Computed values

BLYP predicts that copper titanium telluride (Cu4TiTe4) (I-42m) has a theoretical bandgap of 0.97 eV. M05-2X predicts that SnGeS3 (R-3) has a theoretical bandgap of 2.63 eV. In the lab, SnGeS3 (monoclinic) shows a band gap of 2.23 eV. r2SCAN+rVV10 predicts that lead silicide (PbSi3) (C2/m) (keeping the GeSi3 lattice) has a theoretical bandgap of 0.00 eV. HSE06 predicts that Cs2 I4 Se1 (I4/mmm) has a theoretical bandgap of 2.58 eV. r2SCAN+SOC predicts that niobium cobalt palladium silicide (NbCoPdSi2) (I-4m2) has a theoretical bandgap of 0.00 eV. mBEEF gives hafnium arsenide (Hf3As4) (I-43d) a theoretical bandgap of 0.00 eV. r²SCAN gives Pt1 S3 Se3 Sn2 (Cm) (under biaxial strain of +1% in the (001) plane) a theoretical bandgap of 1.11 eV. HSE12s predicts that ε-Au3In has a theoretical bandgap of 0.00 eV.